Calculated properties

1. HgMgSeTe (P3m1), (11-20) slab, t_film = 8.9 Å: DFT-PBEsol ionization energy 5.7 eV